Simulation summary

At the r2SCAN meta-GGA level, Ir1 La2 (P3̄m1, trigonal) shows a wavenumber of the lowest-lying optical phonon at the Brillouin zone centre (negative if imaginary) of 74.85 cm-1, an ab-plane electron-phonon resistivity at 300 K of 32.04 micro-ohm cm, a ρ_c (phonon-limited, 300 K) of 31.93 micro-ohm cm, an electron-phonon coupling parameter of 0.345 and an average distance an electron travels between collisions at 300 K of 6.769 nm. At the PET-OMat-S+D3(BJ) (machine-learned potential) level, S (P3₂21, trigonal) (remark: doubtful: it relaxed to a cell whose proportions differ from the given one's by over 8%) shows a wavenumber of the lowest-lying optical phonon at the Brillouin zone centre (negative if imaginary) of 34.06 cm-1. According to HSE06 hybrid DFT, Al1 Ca1 Cu2 (P6₃/mmc, hexagonal) has a wavenumber of the lowest-lying optical phonon at the Brillouin zone centre (negative if imaginary) of 53.57 cm-1. According to r2SCAN meta-GGA, Cd1 La1 Sc1 Zn1 (I4̄m2, tetragonal) (in the MgLaScCd lattice) has a wavenumber of the lowest-lying optical phonon at the Brillouin zone centre (negative if imaginary) of 73.18 cm-1. At the HSE06 hybrid DFT level, MnRu2As (Fm-3m) shows a wavenumber of the lowest-lying optical phonon at the Brillouin zone centre (negative if imaginary) of 180.7 cm-1. At the PET-OMat-S+D3(BJ) (machine-learned potential) level, H3SBr (R3m) (-3% uniaxial strain along [1-100]) shows a wavenumber of the lowest-lying optical phonon at the Brillouin zone centre (negative if imaginary) of 119.8 cm-1. According to DFT (PBEsol), C3 Si2 Sn3 (Fmm2, orthorhombic) (in the Ge₃Si₂C₃ lattice) has a wavenumber of the lowest-lying optical phonon at the Brillouin zone centre (negative if imaginary) of 60.06 cm-1. At the DFT (PBEsol) level, Hf2 In2 N1 (R3̄m, rhombohedral) (at p = 8 GPa) shows a wavenumber of the lowest-lying optical phonon at the Brillouin zone centre (negative if imaginary) of 55.73 cm-1. At the MACE-MPA-0+D3(BJ) (machine-learned potential) level, Al4 As7 In4 N1 (R3m, rhombohedral) shows a wavenumber of the lowest-lying optical phonon at the Brillouin zone centre (negative if imaginary) of 23.48 cm-1. At the DFT-LDA level, CaInSe2 (P4/mmm) shows a wavenumber of the lowest-lying optical phonon at the Brillouin zone centre (negative if imaginary) of 53.65 cm-1. According to PET-MAD-S 1.6 (machine-learned potential), Nb1 Ti1 Zn2 (P4/mmm, tetragonal) ([100] axis strained uniaxially by -2%) has a wavenumber of the lowest-lying optical phonon at the Brillouin zone centre (negative if imaginary) of 162.3 cm-1. In experiments on unstrained MgSe (rock salt, Fm-3m), the refractive index is 2.44 (at 589 nm). In experiments on unstrained MgSe (rock-salt, Fm-3m), the electronic permittivity is 5.95. According to DFT (PBEsol), MgSe (P42/mnm) (+0.8% biaxial strain in the (100) plane) has a wavenumber of the lowest-lying optical phonon at the Brillouin zone centre (negative if imaginary) of 24.97 cm-1, a mean high-frequency relative permittivity of 4.542 and a static refractive index n(0) averaged over directions of 2.131. According to DFT (PBEsol), Hg4S3Se (I4/mmm) has a wavenumber of the lowest-lying optical phonon at the Brillouin zone centre (negative if imaginary) of 41.61 cm-1. At the PET-OMat-S (machine-learned potential) level, Ca1 Cd1 Y1 Zn1 (P4mm, tetragonal) shows a wavenumber of the lowest-lying optical phonon at the Brillouin zone centre (negative if imaginary) of 92.80 cm-1. At the DFT (PBEsol) level, ZnHgSe2 (P3m1) shows a wavenumber of the lowest-lying optical phonon at the Brillouin zone centre (negative if imaginary) of 19.10 cm-1. At the HSE06 hybrid DFT level, Fe1 Si1 (P6/mmm, hexagonal) (remark: doubtful) shows a wavenumber of the lowest-lying optical phonon at the Brillouin zone centre (negative if imaginary) of 169.8 cm-1.